Simulation summary

InAlSeS2 (Cmc21) | r²SCAN | formation energy from the elements -0.96 eV atom⁻¹
Ag2La2Pd15 (R-3m) | r²SCAN | formation energy from the elements -0.38 eV atom⁻¹
AlGeTe3 (P-31m) | HSE06+D3 | formation energy from the elements -0.30 eV atom⁻¹
Sb3Sc4Te (Cmmm) | r²SCAN | formation energy from the elements -1.19 eV atom⁻¹